Calculated properties

Ga3AlPN3 (Pm) by PBE0-1/3 -> theoretical band gap 2.08 eV
Rb4AuCl3 (Cmmm) by r²SCAN0 -> theoretical band gap 4.94 eV
TiNbAl6 (C2/m) by HSE -> theoretical band gap 0.00 eV
SrNiF6 (R-3m) by M11 -> theoretical smallest direct gap 9.738 eV
TiCu2 (P6/mmm) by GGA-PBEsol -> lowest optical phonon at the zone centre (negative if imaginary) 80.67 cm⁻¹, resistivity from phonons at 300 K (in the basal plane) 28.27 μΩ cm, resistivity from phonons at 300 K (along c) 16.07 μΩ cm, electron-phonon coupling constant λ 0.516, electrons' mean free path at 300 K 4.241 nm
Ti3Nb2Zn (Cmmm) by WC (remark: doubtful: it includes the strain energy of another functional's geometry) -> formation energy -0.05 eV/atom
Sb3AsN4O4 (P1) by LDA -> theoretical band gap 1.46 eV
AlBN2 (R3m), at 4.5 GPa by GGA-PBEsol -> lowest optical phonon at the zone centre (negative if imaginary) 300.2 cm⁻¹, mean lattice thermal conductivity at 300 K 43.59 W/(m K), lattice thermal conductivity across the c axis at 300 K 40.49 W/(m K), mean lattice thermal conductivity at 300 K with a single isotope of each element 44.25 W/(m K)